Calculated properties

When P on Se's site beside P on Se's site in the same plane in free-standing monolayer 2H-WSe2 is calculated with rev-vdW-DF2 (remark: not checked against measurements), the pair binding energy (energy released on pairing) for neutral defects is 0.12 eV.
We ran r2SCAN+rVV10 on a t-HfO2 (001) slab in vacuum (P42/nmc, 6 cation layers) (indexed on a 3.6 × 3.6 × 5.2 Å cell, with 1 HCl taken up on each face per 25 Å² cell) (remark: not checked against measurements; the film left that phase as it relaxed, and what it became depends on the search) and found that its interlayer spacing between cation layers 1 and 2 (numbered from the surface, averaged over both faces) is 2.619 Å, its interlayer spacing between cation layers 2 and 3 (numbered from the surface, averaged over both faces) is 2.640 Å and its interlayer spacing between cation layers 3 and 4 (numbered from the surface, averaged over both faces) is 2.636 Å.
We ran HSE06 (partly with r2SCAN force constants) + T-matrix and Boltzmann transport on a B_P center in zinc-blende aluminium phosphide (neutral, 2 unpaired electrons) (remark: the same calculation in r2SCAN missed its lab check; leaves out scattering by the defect's spin or reorientation; rough, as its electronic state depends on the k-points; rough, as an atom is too loosely held to be harmonic) and found that its lattice thermal conductivity κ_L (300 K, 1e17 defects/cm³) is 105 W/(m·K), its 300 K lattice thermal conductivity at a defect density of 1E18 cm-3 is 99.6 W/(m·K), its lattice thermal conductivity κ_l (300 K, 1e19 defects/cm³) is 78.3 W/(m·K), its lattice heat conductivity for 1 × 10²⁰ defects per cubic centimetre at 300 K is 38.3 W/(m·K) and its κ_lat(300 K) at a defect concentration of 1×10²¹ cm⁻³ is 11.2 W/(m·K).
When a free-standing 0.42 nm diameter [10-10] nanowire of Ti (P63/mmc) (4 atoms per repeat, 300 K, current along the wire) is calculated with r²SCAN (remark: not checked against measurements; magnetic here, unlike the bulk, perhaps spuriously; a lower magnetic state may have been missed), the ballistic conductance at E − E_F = -0.2 eV is 3.67 G₀, the ballistic conductance at E − E_F = -0.1 eV is 3.30 G₀, the ballistic conductance at E − E_F = +0.1 eV is 2.99 G₀ and the ballistic conductance at E − E_F = +0.2 eV is 2.92 G₀.
We ran PBE0-D3(BJ)//ωB97X-D3(BJ) on WO2(C2H5)Cl + Zn(C2H5)2 → WO2(C2H5)2 + Zn(C2H5)Cl (gas-phase ligand exchange) (remark: not checked against measurements; DFT didn't confirm the whole path; the saddle lies below the separated products; part of the path wasn't followed, so the barrier may be higher) and found that its enthalpy of the singlet transition state relative to the separated reactants at 298 K is -46.6 kJ mol⁻¹.
We ran r2SCAN with semicore states on a Zn atom (bonded to 4 O at 1.90 to 2.01 Å) in amorphous In-Ga-Zn oxide (In:Ga:Zn = 10:1:1) (defect-free, quenched sample 6) (remark: such values missed their lab check; a learned potential made the glass) and found that its ⁶⁷Zn NMR quadrupolar coupling parameter C_Q is -17.6 MHz.
When α-quartz SiO2(0001) with 9.7 F per nm², after adsorbing 0.7 HF per nm² (1.44 nm² cell) is calculated with rev-vdW-DF2//r2SCAN+rVV10 (remark: a rebuilt layer, which a real surface needn't reach), the vacuum level shift relative to the unmodified surface, referenced to the electrostatic potential deep in the slab is -0.05 eV.
When an O atom (neighbours Ga at 1.84 Å (which has 4 O), Ga at 1.86 Å (4 O), Ga at 1.87 Å (3 O); 2.72 Å from the defect) at interstitial H (charge -1; as H on metal; nearest metals Ga at 1.5 Å, Ga at 2.6 Å, Ga at 2.6 Å, Ga at 2.7 Å and Ga at 3.4 Å) in amorphous Ga2O3 is calculated with r²SCAN (remark: such values missed their lab check; a learned potential made the glass; usually not the lowest form at this charge), the ¹⁷O quadrupole coupling constant (C_Q) is 5.30 MHz and the electric field gradient asymmetry parameter is 0.22.